Calculated properties

* Au2AgIn2 in Pmmn, (010) surface, 9.3 Å film: DFT (PBEsol) specific surface energy 0.77 J/m2
* Zr2ZnC in Cmcm, (001) surface, 9.1 Å film: BEEF-vdW (remark: doubtful: it includes the strain energy of another functional's geometry) specific surface energy 1.64 J/m2
* Ag1 Au3(100) surface in I4/mmm, film thickness 4.1 Å: HISS (remark: doubtful: it includes the strain energy of another functional's geometry) specific surface energy 1.02 J/m2
* Si3 Ti2 V1(010) surface in Amm2, film thickness 5.6 Å: BLYP (remark: doubtful: it includes the strain energy of another functional's geometry) specific surface energy 1.43 J/m2